Calculated properties

NiSi(010) slab with one Mg atom substituted at the Ni site 5.0 Å below its Ni/Si-terminated surface, axes b < a < c
functional: r²SCAN+rVV10 on rescaled rev-vdW-DF2 geometries
remark: the same calculation in rev-vdW-DF2 missed its lab check on pure metals
substitution energy (Mg taken from solid Mg, Ni returned to ferromagnetic solid Ni): 2.71 eV